Simulation summary

- the reaction CH2C* → CHC* + H* on Al-terminated Al3Ti(110) precovered with 10.7 C per nm², 1.4 nm² cell: harmonic transition-state theory on RPBE//rev-vdW-DF2 (remark: the surface itself rearranges; the layer rearranges into a lower form than its reference; the layer has a lower arrangement that the search missed; counts from the reactant's rearranged layer; may include a further rebuilding of the surface) log₁₀ of the forward rate constant kf (s⁻¹) at 200 °C 6.6, log₁₀ of the forward rate constant kf (s⁻¹) at 300 °C 7.7, log₁₀ of the forward rate constant kf (s⁻¹) at 400 °C 8.5
- otherwise hydrogen-covered (000-1) face of 4H-SiC with bilayer steps, reaction SiH2Cl* + H* → SiH2* + HCl(g) (elimination from an adsorbed fragment; the group's Cl leaves with the other site's H, and its Si atom bonds to that site) at an atom of a step's edge and a top atom bonded to it (Si-SiH2Cl and C-H), periodic surface cell, 2.62 nm²: transition-state theory on HSE06-D3(BJ)//r2SCAN+rVV10 (remark: not checked against measurements; the products lie above the transition state) base-10 logarithm of the barrier-crossing rate constant in s⁻¹ at 1100 °C 2.5, base-10 logarithm of the barrier-crossing rate constant in s⁻¹ at 1350 °C 4.1, base-10 logarithm of the barrier-crossing rate constant in s⁻¹ at 1600 °C 5.3
- [CrI(H2O)5]2+ cation in aqueous media, octahedral, S = 3/2: B3LYP-D4/C-PCM with no outer waters highest normal-mode frequency (harmonic) 3790 1/cm
- the reaction HCOOH* → HCOO* + H* on Ru(10-15) precovered with 1.8 (EtCp) per nm², 1.69 nm² cell: rev-vdW-DF2 (remark: this method missed its lab check on clean surfaces' barriers; an adsorbed state may be short-lived) reaction barrier measured from the adsorbed reactant 0.47 eV